orthorhombic perovskite potassium niobium oxide, (001)-plane biaxial strain: +2.4% / WC / theoretical Eg^dir: 2.527 eV
Pb3 Se1 Sn2 Te4 (No. 166) / MACE-MPA-0 (machine-learned potential) / lowest Γ-point phonon frequency excluding acoustic modes (imaginary reported as negative): 26.13 cm-1
O6 Si1 Sn1 Zn2 (No. 146), (11-20)-plane biaxial strain: +1.2% / CHGNet 0.3.0+D3(BJ) (machine-learned potential) / strain energy per atom: 2.325 meV atom⁻¹ / mean in-plane normal stress in the tension-positive convention: 3.024 GPa
ordered Mg0.5Cd0.5S (No. 160) / MACE-MPA-0 (machine-learned potential) / total energy with respect to the P-4m2 structure: 5.20 meV atom⁻¹
Cd5 Mg1 S2 Te4 (No. 156), external pressure of 6 GPa / hybrid DFT (HSE06) / theoretical Eg^dir: 1.141 eV
ordered Mg0.75Cd0.25O (No. 47) / GLLB-SC / theoretical energy band gap: 3.85 eV
Ag2 Cu1 In1 (No. 123) / r2SCAN-L / N(E) within ~0.2 eV of EF: 0.289 states/eV per atom / mean Fermi velocity ⟨vF⟩: 11.61 10⁵ m/s
As4 Be1 Cd1 Si2 (No. 82) / PET-OMAD-S (machine-learned potential) / c44: 52.19 GPa / isotropic Poisson ratio (VRH): 0.264 / longitudinal sound velocity vl (polycrystalline): 5.144 km s⁻¹ / shear sound speed (polycrystalline): 2.912 km s⁻¹ / Debye temperature from elastic wave velocities: 348.5 K
rhombohedral lanthanum gallium oxide, uniaxial strain ∥ [1-100]: +1.2% / DFT-PBEsol (remark: without LO-TO splitting) / top zone-centre optical mode: 692 cm-1
AgTaO3 (R-3c) / hybrid DFT (HSE06) / theoretical Eg^dir: 3.300 eV
LN-type zinc metatitanate, uniaxial strain ∥ [0001]: -4.5% / hybrid DFT (HSE06) / theoretical energy band gap: 4.58 eV; vs measured: unstrained ZnTiO3 (R-3): band gap = 3.1 eV
barium silicide (No. 191), (11-20) biaxial strain, ε∥ = -3%, ε⊥ = 0 / DFT (LDA) / theoretical energy band gap: 0.00 eV; vs measured: unstrained BaSi2 (Pnma): band gap = 1.3 eV
Au1 V1 (No. 51), using the VPt cell parameters / DFT-PBEsol (remark: without LO-TO splitting) / top zone-centre optical mode: 296 cm-1
Ni1 Ru5 (No. 187), external pressure of 5 GPa / r2SCAN+rVV10 / atomic volume: 12.8 Å3/atom
CdGaAsS (R3m) / DFT (LDA) (remark: doubtful: it includes the strain energy of another functional's geometry) / E_form: -0.49 eV atom⁻¹
CaRu2GeAs (I4mm) / DFT-PBEsol / N(E) within ~0.4 eV of EF: 0.494 states/eV per atom
Nb2 Pd1 Pt5 (No. 21) / BEEF-vdW / atomic volume: 16.1 Å3/atom
C2 Si3 (No. 12) / HSE12s / theoretical energy band gap: 0.00 eV
MnRh2Al (Fm-3m) / DFT (r2SCAN) / a: 6.009 Å / crystallographic density Dx: 8.809 g/cm3 / mean nearest-neighbor separation: 2.602 Å; vs measured: a = 6.022 Å (L2_1 Heusler)
K2 Li1 Sb1 (No. 160) / PET-MAD-S 1.6 (machine-learned potential) (remark: without LO-TO splitting) / top zone-centre optical mode: 239 cm-1
Ti4Mn (I4/m), on the lattice of Ti4Mo / SevenNet-l3i5 (machine-learned potential) / lowest Γ-point phonon frequency excluding acoustic modes (imaginary reported as negative): 78.94 cm-1
Ga1 Hf1 Rh2 (No. 139) / mBEEF / N(E) within ~0.2 eV of EF: 0.240 states/eV per atom / mean Fermi velocity ⟨vF⟩: 7.534 10⁵ m/s
anatase hafnium dioxide (No. 141), uniaxial strain ∥ [001]: +2% / DFT-PBEsol / lowest Γ-point phonon frequency excluding acoustic modes (imaginary reported as negative): 115.5 cm-1 / direction-averaged lattice contribution to the thermal conductivity at 300 K: 15.73 W/m·K / phonon thermal conductivity perpendicular to the c-axis at 300 K: 19.30 W/m·K / κL,c(300 K): 8.596 W/m·K / orientation-averaged phonon thermal conductivity at 300 K for isotopically pure material: 15.79 W/m·K; vs measured: unstrained HfO2 (phase not stated): thermal conductivity = 1.1 W/(m K) (298 K), thermal conductivity = 1.14 W/(m K) (298 to 698 K)
ordered Zn0.5Hg0.5Te (No. 156) / PET-OMAD-S (machine-learned potential) / direction-averaged lattice contribution to the thermal conductivity at 300 K: 1.196 W/m·K / phonon thermal conductivity perpendicular to the c-axis at 300 K: 1.384 W/m·K / κL,c(300 K): 0.820 W/m·K / orientation-averaged phonon thermal conductivity at 300 K for isotopically pure material: 1.203 W/m·K